Simulation summary

| formula | symmetry | system | functional | remark | result |
|---|---|---|---|---|---|
| Pd₂Cu₂Sn | C2/m | (001) face, 13.6 Å film | r²SCAN+SOC | - | vacuum work function 4.39 eV |
| Bi₅Se₈ | F4̄3m | P_Se (4-fold site), 12.5% P | HSE | doubtful: the average over energy may be far from the value at the Fermi level itself, and can even change the other way | DOS near E_F (about ±0.4 eV) 0.250 states/eV per atom |
| U₄Ir₄GaSn | P4/m | - | HSE | - | DOS near E_F (about ±0.4 eV) 0.560 states/eV per atom; degree of spin polarisation around E_F 23.12 %; maximum spin magnetic moment on a single atom 1.840 Bohr magnetons |
| Ag8As | I4/mmm | Li substituting for Ag (next to 11 Ag and 1 As), 1 in 24 | PET-OMat-S (machine-learned potential) | - | energy of substitution -0.76 eV |
| VWIrRh₅ | Amm2 | - | WC | doubtful: it includes the strain energy of another functional's geometry | energy of mixing ΔE_mix (reference states: W₂IrRh₅ and V₂IrRh₅, both in space group Amm2) -3.404 meV/atom |
| ordered Zr₃Se₁.₅S₀.₅ | Amm2 | - | r²SCAN+rVV10 | doubtful: it includes the strain energy of another functional's geometry | formation energy -1.29 eV atom⁻¹ |
| ordered Sn₀.₂₅Ge₀.₇₅O₂ | C2/m | neutral Oᵢ, 36-atom cell, from the pure elements | SevenNet-0 (machine-learned potential) | - | E_f 2.80 eV |
| wolframite InTaO4 | P2/c | Mo substituting for Ta, 1 in 4 | GGA-PBEsol | - | energy of substitution 3.92 eV |
| Sn3GeO8 | Immm | (010) surface, 9.9 Å film | HSEsol | - | theoretical energy gap 1.94 eV |
| Mg₂Al₂S₃Te₂ | P3̄m1 | 2D sheet, 1 layer | HSE06+D3 | - | ionization energy 5.79 eV |
| Au2Ag3 | Immm | (010) surface, 4.1 Å film | EAM (force field) | - | surface energy σ 1.02 J m-2 |
| CaRu₂P₂ | I4/mmm | neutral Cᵢ, 25-atom cell, from the pure elements | optB88-vdW | doubtful: it includes the strain energy of another functional's geometry | E_f 1.97 eV |
| Zr₃Ru₄Ga | R3̄m | Sn_Ga, 1 in 4 | GGA-PBEsol | - | energy of substitution -0.04 eV |
| ordered In₀.₅Ga₀.₅As | P4̄m2 | (100) face, 10.4 Å film | r²SCAN+D3(BJ)-ATM | - | surface energy σ 0.73 J m-2 |
| Ru3PtNi3Ge4 | P3m1 | neutral Ru-on-Ge antisite (8-fold site), 33-atom cell | BEEF-vdW | - | DOS near E_F (about ±0.4 eV) 0.800 states/eV per atom |
| Li₂MnTeO₆ | C2 | - | GGA-PBEsol | - | volume 10.7 Å³ per atom |
| HfTe₄ | P4/mcc | - | LDA | - | DOS near E_F (about ±0.4 eV) 0.280 states/eV per atom |
| NaPbIrH₆ | F4̄3m | (110) face, 10.4 Å film | HSE | - | ionization energy 5.36 eV |
| ordered In₀.₇₅Ga₀.₂₅Sb | C2 | neutral v_Sb (site 2 of 2), 24-atom cell | GGA-PBEsol | - | DOS near E_F (about ±0.4 eV) 0.433 states/eV per atom |
| Mg₃Cu₂Zn₂P₄ | P3̄m1 | C_P (3-fold site), 1 in 12 | SOGGA | - | DOS near E_F (about ±0.4 eV) 0.103 states/eV per atom |
| Ti₄PtZn | - | (101)-cut slab, about 9 Å thick, with Hf for the outermost Ti | LDA | - | DOS near E_F (about ±0.2 eV) 0.924 states/eV per atom |
| Pt₃TeSSe₄ | P3m1 | Bi_Te, 1 in 4 | LDA | - | DOS near E_F (about ±0.4 eV) 0.276 states/eV per atom |
| Sr₂CoPtO₆ | I4/m | (100) face, 10.5 Å film | HSE | - | ionization energy 5.58 eV |
| Hf3VS2Se6 | Cm | neutral Hf vacancy (next to 1 S and 5 Se), 36-atom cell | r²SCAN+D3(BJ) | - | DOS near E_F (about ±0.4 eV) 0.424 states/eV per atom; degree of spin polarisation around E_F 21.40 %; net spin magnetic moment per cell 4.247 Bohr magnetons; maximum spin magnetic moment on a single atom 1.201 Bohr magnetons |